DFT results

Task: estimate the r2SCAN+U result for Mn3Fe2NbP6O24 (P1).
Answer: nearest-neighbour bond length d(P–O) 1.49 Å, nearest-neighbour bond length d(Mn–O) 1.88 Å, nearest-neighbour bond length d(Nb–O) 1.90 Å and nearest-neighbour bond length d(Fe–O) 2.00 Å

Q: What does r2SCAN+rVV10 give for BeLiCsI4 (P21/m)?
A: The nearest-neighbour bond length d(Be–I) is 2.39 Å, the nearest-neighbour bond length d(Li–I) is 2.71 Å and the nearest-neighbour bond length d(Cs–I) is 3.77 Å.

Q: What does DFT-r2SCAN give for Pd6CaGe4 (P-6m2)?
A: The nearest-neighbour bond length d(Pd–Ge) is 2.48 Å and the nearest-neighbour bond length d(Ca–Ge) is 3.09 Å.

Task: estimate the DFT-r2SCAN result for MnNa2Se3 (C2/m).
Answer: nearest-neighbour bond length d(Mn–Se) 2.51 Å and nearest-neighbour bond length d(Na–Se) 2.81 Å

Task: estimate the DFT-r2SCAN result for AlReSi (P4/nmm).
Answer: nearest-neighbour bond length d(Re–Si) 2.53 Å and nearest-neighbour bond length d(Al–Si) 2.62 Å

Task: estimate the DFT-r2SCAN result for ScBi2TlO6 (R3).
Answer: nearest-neighbour bond length d(Sc–O) 2.07 Å, nearest-neighbour bond length d(Tl–O) 2.18 Å and nearest-neighbour bond length d(Bi–O) 2.25 Å

Q: What does DFT-r2SCAN give for Cr4CdCuSe8 (F-43m)?
A: The nearest-neighbour bond length d(Cu–Se) is 2.44 Å, the nearest-neighbour bond length d(Cr–Se) is 2.53 Å and the nearest-neighbour bond length d(Cd–Se) is 2.56 Å.

Task: estimate the DFT-r2SCAN result for Li4Ce3YSe8 (R-3m).
Answer: nearest-neighbour bond length d(Li–Se) 2.88 Å, nearest-neighbour bond length d(Y–Se) 2.89 Å and nearest-neighbour bond length d(Ce–Se) 2.96 Å

Q: What does r2SCAN+rVV10 give for NaCa2PuTe4 (P2/m)?
A: The nearest-neighbour bond length d(Pu–Te) is 3.12 Å, the nearest-neighbour bond length d(Ca–Te) is 3.15 Å and the nearest-neighbour bond length d(Na–Te) is 3.15 Å.

Q: What does DFT-r2SCAN give for Cu2PtBa (R3m)?
A: The distance between nearest copper atoms is 2.53 Å, the nearest-neighbour bond length d(Pt–Cu) is 2.53 Å and the nearest-neighbour bond length d(Ba–Cu) is 2.97 Å.

Q: What does DFT-r2SCAN give for GaLaGe2 (P4/mmm)?
A: The nearest-neighbour bond length d(Ga–Ge) is 3.14 Å and the nearest-neighbour bond length d(La–Ge) is 3.14 Å.

Q: What does DFT-r2SCAN give for Co9WTa2 (P4/mmm)?
A: The distance between nearest cobalt atoms is 2.51 Å, the nearest-neighbour bond length d(W–Co) is 2.51 Å and the nearest-neighbour bond length d(Ta–Co) is 2.55 Å.

Q: What does r2SCAN+rVV10 give for BiKCs2Cl6 (P21/c)?
A: The nearest-neighbour bond length d(Bi–Cl) is 2.71 Å, the nearest-neighbour bond length d(K–Cl) is 3.00 Å and the nearest-neighbour bond length d(Cs–Cl) is 3.46 Å.

Q: What does DFT-r2SCAN give for PtRh6Ru (P4/mmm)?
A: The distance between nearest rhodium atoms is 2.66 Å, the nearest-neighbour bond length d(Ru–Rh) is 2.66 Å and the nearest-neighbour bond length d(Rh–Pt) is 2.69 Å.

Task: estimate the DFT-r2SCAN result for CuBa2SbO6 (I4/mmm).
Answer: nearest-neighbour bond length d(Cu–O) 1.88 Å, nearest-neighbour bond length d(Sb–O) 1.92 Å and nearest-neighbour bond length d(Ba–O) 2.78 Å

Q: What does DFT-r2SCAN give for HgCuRb2F6 (I4/mmm)?
A: The nearest-neighbour bond length d(Cu–F) is 1.91 Å, the nearest-neighbour bond length d(Hg–F) is 2.12 Å and the nearest-neighbour bond length d(Rb–F) is 3.04 Å.